Simulation summary

LaNbS4 [Cm], at 1 GPa
functional: PBE+D3(BJ)
remark: doubtful
density of states within about 0.2 eV of the Fermi energy: 0.371 states/eV per atom

bcc Ti
functional: revPBE
density of states within about 0.2 eV of the Fermi energy: 2.394 states/eV per atom
average electron speed at the Fermi level: 2.910 10⁵ m/s

Ta-Co-Al compound TaCo2Al [P4/mmm]
functional: r2SCAN
density of states within about 0.2 eV of the Fermi energy: 0.663 states/eV per atom
average electron speed at the Fermi level: 3.970 10⁵ m/s

Mo-Rh compound Mo2Rh [Fm-3m], under 3 GPa pressure
functional: LDA
density of states within about 0.2 eV of the Fermi energy: 1.062 states/eV per atom
average electron speed at the Fermi level: 3.887 10⁵ m/s

ordered In0.75Ga0.25Sb [P3m1], (0001) in-plane biaxial strain of +4.5%, no out-of-plane cell relaxation
functional: TPSS
remark: doubtful
density of states within about 0.2 eV of the Fermi energy: 0.047 states/eV per atom

LaPbAlNbO6 [F-43m]
functional: r2SCAN+rVV10
density of states within about 0.2 eV of the Fermi energy: 0.534 states/eV per atom

Ag-Cu-Al compound AgCu2Al [R-3m], under 4 GPa pressure
functional: r2SCAN
density of states within about 0.2 eV of the Fermi energy: 0.260 states/eV per atom

PtCuTe2 (platinum copper telluride) [P4/mmm]
functional: r2SCAN
density of states within about 0.2 eV of the Fermi energy: 0.526 states/eV per atom
average electron speed at the Fermi level: 9.044 10⁵ m/s

Cr3MnTe4 [P2/m]
functional: WC
density of states within about 0.2 eV of the Fermi energy: 0.619 states/eV per atom
near-EF spin polarization: 16.47 %
maximum site-projected spin moment: 3.628 μB

MoReTe4 [P-6m2]
functional: SCAN
density of states within about 0.2 eV of the Fermi energy: 0.341 states/eV per atom
near-EF spin polarization: 66.38 %
maximum site-projected spin moment: 0.787 μB

V2W3C2N3 [Pm], (001) plane strained biaxially by +3%
functional: LDA
density of states within about 0.2 eV of the Fermi energy: 0.229 states/eV per atom
mean biaxial stress (tension positive): 25.55 GPa

Fe2PdNiB4 [Pm]
functional: LDA
remark: doubtful
density of states within about 0.2 eV of the Fermi energy: 0.324 states/eV per atom

WCrN2 [P3m1], on the lattice of WMoN2
functional: r2SCAN
density of states within about 0.2 eV of the Fermi energy: 0.226 states/eV per atom
near-EF spin polarization: 33.43 %
maximum site-projected spin moment: 1.878 μB

Co-Cu compound Co2Cu [I4/mmm]
functional: r2SCAN
density of states within about 0.2 eV of the Fermi energy: 0.749 states/eV per atom
average electron speed at the Fermi level: 4.237 10⁵ m/s
near-EF spin polarization: -62.52 %
maximum site-projected spin moment: 1.822 μB

Na2Nb2O3Te3 [R3m]
functional: PW91
remark: doubtful
density of states within about 0.2 eV of the Fermi energy: 0.369 states/eV per atom

VWN2 (vanadium tungsten nitride) [Pmm2], uniaxial [001] strain of -2.4%
functional: PBE+rVV10L
density of states within about 0.2 eV of the Fermi energy: 0.472 states/eV per atom
average electron speed at the Fermi level: 4.017 10⁵ m/s
strain-induced change in total energy: 10.41 meV per atom
axial stress under uniaxial loading (tensile positive): -14.85 GPa